Calculated properties

sperrylite (platinum diarsenide), electrons as charge carriers by r2SCAN + spin-orbit coupling (remark: The undoped crystal's own electrons and holes change the coefficient by 10 μV/K or more up to 10¹⁸ per cm³ at 600 K and up to 10¹⁹ at 900 K, and the second set's often at heavier doping and lower temperature too. Those values hang on the gap, and on giving electrons and holes the same relaxation time. r2SCAN usually makes a gap too narrow. HSE06 gives these bands a gap of 0.64 eV) → highest power factor over relaxation time (300 K) 9.7 ×10¹⁰ W/(m K² s), highest power factor over relaxation time (600 K) 35 ×10¹⁰ W/(m K² s), highest power factor over relaxation time (900 K) 72 ×10¹⁰ W/(m K² s)
t-lanthanum niobate, holes by r2SCAN + spin-orbit coupling → highest power factor over relaxation time (300 K) 27 ×10¹⁰ W/(m K² s), highest power factor over relaxation time (600 K) 31 ×10¹⁰ W/(m K² s), highest power factor over relaxation time (900 K) 31 ×10¹⁰ W/(m K² s)